First-principles data

CH₃O on Ru(0001) in the presence of preadsorbed EtCp (1.3 ligands/nm²), 1.59 nm² cell
functional: rev-vdW-DF2
minimum adsorbate–surface O–Ru distance: 2.16 angstrom
d(C–H) in the adsorbate: 1.10 angstrom
d(C–O) in the adsorbate: 1.43 angstrom

SiPh(OMe)3 adsorbed on bare RuO2(110), coverage 0.85 per nm², intact
functional: rev-vdW-DF2
remark: at best metastable, as a reacted form is lower in r2SCAN+rVV10
shortest O-Ru bond length between adsorbate and surface: 2.20 angstrom